r²SCAN predicts that the barium silicide BaSi2 [No. 191] has a shortest Si–Si distance of 2.38 Å and a dNN(Ba–Si) of 3.50 Å.